interstitial H near the interface of HfO2 on In-terminated InP(001), 0.1 Å into the amorphous HfO2 from interface 2, the lower cation-terminated (001) face of InP against HfO2, bonded to 1 O at charge +1, bonded to 1 O at charge -1 by HISS (remark: one site in one model; includes a wider rearrangement of the stack; the H stays a proton, with its electrons on the stack's own atoms; the same calculation in HSE06 missed its lab check) → ε(+1/-1) − E_VBM, InP 1.70 eV
In dangling-bond defect (two In–P back bonds, one In–O) in the interfacial region of Al2O3 on In-terminated InP(001), 0.4 Å below interface 1 on the InP side, top Al2O3/cation-terminated InP(001) interface by TASK (remark: one site in one model; includes a wider rearrangement of the stack; the same calculation in HSE06 failed its lab check on Si and SiC) → ε(+1/0) − E_VBM, InP 1.03 eV